Relaxed structures from a DFT study of one C atom on free-standing monolayer 1H-MoS2 with one S vacancy in the upper face

They can include metastable forms, forms that only their symmetry keeps from distorting, and reference structures, such as a clean host or a free molecule. Many lattices were held, and may come from another functional. Learned potentials proposed many of the starting structures, and made any amorphous part.

A sheet (1 C, 27 Mo and 53 S atoms, net moment 2 μB), relaxed in r2SCAN+rVV10:
81
Lattice="14.2902 8.2505 0 -14.2902 8.2505 0 0 0 17" pbc="T T F"
C 0 0.017 6.052
S -0.001 0.022 7.744
S -4.771 2.775 7.82
S -1.611 2.762 7.763
S 1.609 2.763 7.763
S 4.769 2.776 7.819
S -9.528 5.522 7.809
S -6.353 5.523 7.826
S -3.182 5.521 7.82
S -0.001 5.523 7.806
S 3.18 5.521 7.821
S 6.351 5.524 7.828
S 9.526 5.522 7.81
S -11.113 8.296 7.764
S -7.938 8.277 7.821
S -4.764 8.272 7.832
S -1.59 8.272 7.825
S 1.588 8.272 7.826
S 4.762 8.272 7.834
S 7.936 8.277 7.823
S 11.111 8.296 7.765
S -6.35 11.022 7.827
S -3.173 11.02 7.821
S -0.001 11.017 7.82
S 3.17 11.019 7.822
S 6.348 11.021 7.827
S -1.569 13.761 7.767
S 1.567 13.761 7.766
Mo -1.561 0.923 9.29
Mo 1.56 0.923 9.289
Mo -0.001 3.651 9.329
Mo -11.148 6.458 9.331
Mo 11.146 6.458 9.332
Mo -0.001 14.723 9.292
Mo -6.354 3.689 9.384
Mo -3.169 3.676 9.368
Mo 3.167 3.676 9.368
Mo 6.352 3.689 9.385
Mo -7.949 6.443 9.377
Mo -4.764 6.435 9.387
Mo -1.589 6.429 9.376
Mo 1.586 6.43 9.376
Mo 4.762 6.435 9.389
Mo 7.946 6.443 9.379
Mo -9.542 9.189 9.369
Mo -6.356 9.19 9.388
Mo -3.173 9.192 9.388
Mo -0.001 9.188 9.384
Mo 3.171 9.192 9.389
Mo 6.353 9.19 9.389
Mo 9.54 9.189 9.37
Mo -4.756 11.944 9.378
Mo 4.754 11.944 9.378
Mo -1.581 11.953 9.37
Mo 1.579 11.953 9.37
S -1.544 2.702 10.891
S 1.542 2.702 10.891
S -4.753 2.766 10.935
S 4.751 2.765 10.934
S -9.566 5.543 10.915
S -6.361 5.525 10.942
S -3.167 5.505 10.938
S -0.001 5.479 10.913
S 3.165 5.504 10.938
S 6.359 5.524 10.944
S 9.564 5.543 10.916
S -11.199 8.27 10.892
S -7.96 8.273 10.938
S -4.764 8.272 10.947
S -1.586 8.263 10.941
S 1.583 8.263 10.942
S 4.762 8.272 10.948
S 7.958 8.273 10.94
S 11.198 8.27 10.893
S -6.346 11.029 10.943
S -3.165 11.039 10.939
S -0.001 11.035 10.935
S 3.163 11.039 10.939
S 6.343 11.03 10.943
S -1.549 13.847 10.894
S 1.548 13.847 10.894

A sheet (1 C, 27 Mo and 53 S atoms), relaxed in r2SCAN+rVV10:
81
Lattice="14.2902 8.2505 0 -14.2902 8.2505 0 0 0 17" pbc="T T F"
S -0.001 0.001 6.862
S 4.762 2.75 7.005
S -4.764 2.75 7.006
S -1.597 2.787 6.965
S 1.594 2.787 6.965
S -9.507 5.488 7
S -6.344 5.497 7.015
S -3.179 5.513 7.01
S -0.001 5.523 7
S 3.176 5.513 7.01
S 6.341 5.498 7.013
S 9.506 5.489 6.999
S -11.08 8.239 6.965
S -7.927 8.245 7.01
S -4.764 8.25 7.02
S 4.762 8.25 7.02
S 7.925 8.245 7.009
S 11.077 8.239 6.964
S -1.591 8.258 7.015
S 1.589 8.258 7.014
S -6.359 10.994 7.014
S -3.187 10.992 7.009
S -0.001 11 7.005
S 3.186 10.992 7.01
S 6.357 10.994 7.014
S -1.616 13.726 6.965
S 1.615 13.725 6.965
Mo -1.589 0.917 8.481
Mo 1.586 0.916 8.481
Mo -0.001 3.674 8.539
Mo -11.109 6.414 8.539
Mo 11.107 6.414 8.538
Mo -0.001 14.668 8.481
Mo -6.347 3.663 8.572
Mo -3.167 3.671 8.554
Mo 3.165 3.671 8.553
Mo 6.344 3.664 8.572
Mo -7.934 6.413 8.57
Mo -4.762 6.416 8.578
Mo -1.589 6.422 8.57
Mo 1.586 6.423 8.57
Mo 4.759 6.416 8.577
Mo 7.932 6.413 8.569
Mo -9.529 9.157 8.553
Mo -6.354 9.165 8.577
Mo -3.178 9.169 8.578
Mo -0.001 9.174 8.572
Mo 3.175 9.17 8.577
Mo 6.352 9.165 8.577
Mo 9.526 9.157 8.553
Mo -4.77 11.914 8.569
Mo -1.598 11.923 8.553
Mo 1.595 11.922 8.553
Mo 4.768 11.913 8.57
C -0.001 0 9.337
S -4.748 2.74 10.119
S -1.565 2.717 10.088
S 1.563 2.717 10.087
S 4.746 2.74 10.118
S -9.534 5.504 10.119
S -6.35 5.495 10.134
S -3.168 5.493 10.129
S -0.001 5.492 10.12
S 3.166 5.493 10.129
S 6.348 5.496 10.134
S 9.532 5.504 10.119
S -11.156 8.246 10.087
S -7.95 8.246 10.13
S -4.764 8.25 10.138
S 4.762 8.25 10.138
S 7.948 8.245 10.129
S 11.153 8.246 10.087
S -1.586 8.254 10.134
S 1.584 8.254 10.134
S -6.357 11.001 10.134
S -3.176 11.011 10.129
S -0.001 11.02 10.119
S 3.173 11.011 10.129
S 6.355 11.001 10.134
S -1.573 13.788 10.087
S 1.571 13.787 10.087

A sheet (1 C, 27 Mo and 53 S atoms), relaxed in r2SCAN+rVV10:
81
Lattice="14.2902 8.2505 0 -14.2902 8.2505 0 0 0 17" pbc="T T F"
S -1.727 13.769 6.687
S -0.081 16.422 6.692
S -1.63 2.749 6.833
S 10.903 8.302 6.768
S 1.598 2.699 6.879
S -4.82 2.786 6.934
S -3.183 5.502 6.943
S -0.004 5.479 6.931
S 9.419 5.489 6.885
S 7.848 8.265 6.944
S -3.158 11.026 6.941
S -9.493 5.485 7.024
S -6.35 5.51 6.992
S 3.16 5.496 6.953
S 6.304 5.497 6.958
S -11.033 8.202 6.958
S -7.918 8.242 6.997
S -4.755 8.254 6.974
S -1.578 8.257 6.961
S 1.585 8.257 6.985
S 4.726 8.261 6.994
S -9.521 10.986 6.961
S -6.361 10.989 6.962
S 0.039 11.031 6.996
S 3.159 11.03 7.041
S 6.321 11.011 7.01
S 1.563 13.829 7.162
C -1.016 15.132 7.481
Mo 12.629 9.073 8.247
Mo -0.018 3.584 8.434
Mo 11.038 6.463 8.354
Mo -12.668 9.06 8.431
Mo -3.175 3.632 8.464
Mo 3.157 3.642 8.485
Mo -6.354 3.673 8.546
Mo 6.342 3.668 8.52
Mo -4.742 6.414 8.533
Mo -1.588 6.394 8.5
Mo 1.57 6.39 8.514
Mo 4.733 6.407 8.533
Mo 7.905 6.423 8.495
Mo -9.511 9.17 8.541
Mo -6.335 9.173 8.54
Mo -3.164 9.19 8.511
Mo -0.006 9.174 8.536
Mo 9.474 9.183 8.46
Mo -4.765 11.944 8.489
Mo -1.559 11.97 8.488
Mo -11.025 6.411 8.615
Mo -7.907 6.418 8.575
Mo 3.159 9.165 8.568
Mo 6.322 9.164 8.552
Mo 1.577 11.923 8.615
Mo 4.769 11.921 8.597
Mo 0.434 15.069 8.839
S -1.561 2.557 9.937
S 11.161 8.24 9.939
S 1.534 2.628 9.997
S -0.018 5.408 10.03
S 9.556 5.546 10.007
S -3.148 11.063 10.045
S -1.529 13.914 9.961
S 4.742 2.767 10.078
S -3.145 5.446 10.061
S -6.307 5.502 10.116
S 3.139 5.456 10.074
S 6.343 5.501 10.078
S -1.596 8.234 10.07
S 1.557 8.218 10.096
S 4.743 8.228 10.114
S 7.944 8.245 10.072
S -11.15 8.268 10.111
S -7.92 8.273 10.116
S -4.729 8.264 10.087
S -6.333 11.028 10.073
S -0.054 11.017 10.102
S 6.368 10.987 10.128
S 9.553 10.981 10.058
S -9.452 5.495 10.17
S 3.17 10.983 10.152
S 1.694 13.744 10.313

A sheet (1 C, 27 Mo and 53 S atoms), relaxed in r2SCAN+rVV10:
81
Lattice="14.2902 8.2505 0 -14.2902 8.2505 0 0 0 17" pbc="T T F"
S -1.551 13.725 6.799
S 1.549 13.725 6.8
S -0.001 16.395 6.874
S -1.596 2.72 6.987
S 1.594 2.72 6.987
S -4.775 2.76 7.014
S 4.773 2.759 7.014
S -6.349 5.504 7.021
S -3.171 5.49 7.029
S -0.001 5.47 7.035
S 3.169 5.49 7.029
S 6.347 5.504 7.02
S -1.582 8.236 7.045
S 1.58 8.236 7.045
S -11.072 8.264 6.967
S -7.917 8.258 7.01
S -4.744 8.252 7.034
S 4.742 8.251 7.034
S 7.915 8.258 7.009
S 11.07 8.264 6.967
S -6.333 11.005 7.025
S -3.146 11.011 7.03
S -0.001 10.97 7.042
S 3.144 11.011 7.03
S 6.33 11.005 7.024
S -4.742 13.753 6.999
S 4.74 13.753 6.999
C -0.001 14.547 7.104
Mo -11.152 6.441 8.539
Mo 11.149 6.441 8.538
Mo -12.679 9.08 8.504
Mo 12.677 9.081 8.504
Mo -3.173 3.642 8.569
Mo -0.001 3.598 8.561
Mo 3.171 3.641 8.568
Mo -7.952 6.421 8.564
Mo -4.758 6.411 8.588
Mo -1.587 6.393 8.596
Mo 1.586 6.394 8.595
Mo 4.756 6.411 8.588
Mo 7.949 6.421 8.564
Mo -9.514 9.17 8.561
Mo -6.339 9.168 8.583
Mo -3.163 9.175 8.596
Mo -0.001 9.155 8.607
Mo 3.16 9.176 8.596
Mo 6.337 9.169 8.582
Mo 9.512 9.17 8.561
Mo -7.931 11.92 8.577
Mo -4.737 11.933 8.577
Mo -1.547 11.935 8.58
Mo 1.545 11.935 8.58
Mo 4.735 11.933 8.577
Mo 7.928 11.92 8.577
Mo -0.001 15.151 9.012
S -1.563 2.632 10.103
S 1.562 2.632 10.103
S -0.001 5.437 10.134
S -9.563 5.527 10.112
S -6.368 5.504 10.134
S -3.173 5.466 10.145
S 3.171 5.466 10.145
S 6.365 5.504 10.133
S 9.56 5.527 10.112
S -11.149 8.243 10.104
S -7.942 8.248 10.132
S 7.94 8.248 10.131
S 11.147 8.243 10.103
S -4.755 8.251 10.147
S 4.753 8.25 10.147
S -9.525 10.995 10.131
S -6.334 11.011 10.133
S -3.146 11.033 10.144
S 3.144 11.032 10.144
S 6.332 11.011 10.133
S 9.523 10.995 10.131
S -1.59 8.234 10.16
S 1.588 8.233 10.16
S -0.001 11.018 10.151
S -1.592 13.846 10.2
S 1.59 13.846 10.201

A sheet (1 C, 27 Mo and 53 S atoms), relaxed in r2SCAN+rVV10:
81
Lattice="14.2902 8.2505 0 -14.2902 8.2505 0 0 0 17" pbc="T T F"
S -0.017 0.185 6.704
S -11.004 8.293 6.727
S 1.708 13.639 6.696
S 1.604 2.834 6.839
S -9.423 5.47 6.831
S 4.786 2.784 6.887
S -6.28 5.49 6.935
S 3.154 5.533 6.932
S 6.321 5.507 6.938
S -7.865 8.254 6.888
S 4.732 8.256 6.945
S -6.326 10.995 6.948
S 3.165 10.977 6.924
S 6.374 10.991 6.923
S -1.6 2.63 7.015
S -4.739 2.74 6.972
S -3.136 5.455 7
S -0.019 5.473 6.978
S 9.483 5.487 6.96
S -4.704 8.243 6.982
S -1.584 8.245 7.013
S 11.051 8.223 6.992
S 1.551 8.255 6.976
S 7.906 8.252 6.954
S -3.142 11.027 7.013
S -0.049 11.017 6.985
S -1.607 13.798 6.98
Mo 0.285 14.914 8.105
Mo -12.617 9.143 8.231
Mo -11.054 6.434 8.3
Mo -7.903 6.417 8.444
Mo -9.501 9.166 8.403
Mo 4.773 11.928 8.447
Mo 0.027 3.599 8.499
Mo -6.343 3.664 8.504
Mo 3.186 3.67 8.451
Mo -4.73 6.397 8.535
Mo 1.573 6.405 8.525
Mo 4.734 6.421 8.504
Mo 7.885 6.412 8.512
Mo -6.331 9.157 8.5
Mo 3.157 9.175 8.511
Mo 6.318 9.174 8.501
Mo 9.47 9.164 8.542
Mo -7.943 11.912 8.483
Mo -4.779 11.922 8.534
Mo 1.584 11.959 8.455
Mo -3.152 3.608 8.552
Mo -1.575 6.391 8.562
Mo 10.983 6.421 8.575
Mo 12.63 8.894 8.593
Mo -3.158 9.181 8.567
Mo -0.003 9.187 8.555
Mo -1.579 11.982 8.569
C -1.136 15.206 9.455
S -11.158 8.215 9.895
S 1.592 13.927 9.868
S 1.622 2.595 9.951
S -9.546 5.539 9.954
S -7.962 8.242 10.01
S -9.537 10.967 10.006
S 6.325 11.023 10.044
S 3.168 11.058 10.026
S -1.527 2.567 10.058
S 0.018 5.428 10.087
S -6.363 5.503 10.055
S -3.156 5.454 10.111
S 3.161 5.468 10.06
S 6.302 5.481 10.061
S 9.403 5.48 10.106
S -4.764 8.241 10.092
S -1.573 8.245 10.12
S 7.862 8.248 10.078
S 1.59 8.25 10.091
S 4.735 8.258 10.068
S -6.377 10.982 10.065
S -3.174 11.039 10.117
S 9.506 11.004 10.096
S 0.034 11.073 10.083
S 10.938 8.235 10.17
S -1.789 13.877 10.304
